DFT results

The reaction Al-O + NH3 → Al-NH2 + H-O of one molecule with one Al-O bond in amorphous Zr2Al2O7 (at one 1.85 Å bond picked for a low transition state, with the attacked Al bonded to 5 O, and the leaving O to 1 Al and 3 Zr at angles of 91°, 101° and 110° to the bond, in the product) was studied in r²SCAN+rVV10 (remark: a learned potential made the glass; other bonds change too; the attacked bond doesn't fully break), where its distance from the attacked Al to the leaving O equals 1.94 Å, its distance from the attacked Al to the molecule's N equals 2.29 Å, its distance from the molecule's N to the transferred H equals 2.29 Å and its distance from the leaving O to the transferred H equals 0.98 Å.
The reaction Al-O + H2O → Al-OH + H-O of one molecule with one Al-O bond in non-crystalline Al3O3N (at one 1.77 Å bond picked for a low product, with the attacked Al bonded to 3 O and 1 N, and the leaving O to 3 Al at angles of 92° and 134° to the bond, in the product) was studied in r²SCAN+rVV10 (remark: a learned potential made the glass; other bonds change too; the molecule splits at another bond first), where its distance from the attacked Al to the leaving O equals 2.97 Å, its distance from the attacked Al to the molecule's O equals 1.77 Å, its distance from the molecule's O to the transferred H equals 2.56 Å and its distance from the leaving O to the transferred H equals 0.97 Å.